crystal	symmetry	case	method	calculated smallest direct gap [eV]
ScSeS	P-1	(1 0 0)-oriented surface, t_film = 3.7 Å	AM05	0.813